DFT results

At the r2SCAN, initial state alone level, R-Nb2O5 [C2/m] (element: O) shows a mean initial-state O 1s core-level binding energy of 526.87 eV and an initial-state ΔE_B of O 1s (max − min over sites) of 0.46 eV.

At the r2SCAN, initial state alone level, La5Nd3O12 [P3m1] (element: O) shows a mean initial-state O 1s core-level binding energy of 526.04 eV and an initial-state ΔE_B of O 1s (max − min over sites) of 0.18 eV.

According to r2SCAN, initial state alone, TiO(SeO3) [Pnma, no. 62] (element: O) has a mean initial-state O 1s core-level binding energy of 527.40 eV and an initial-state ΔE_B of O 1s (max − min over sites) of 0.52 eV.

At the r2SCAN, initial state alone level, Ca2CuAlO4 [P4/mmm, no. 123] (element: O) shows a mean initial-state O 1s core-level binding energy of 526.94 eV and an initial-state ΔE_B of O 1s (max − min over sites) of 0.92 eV.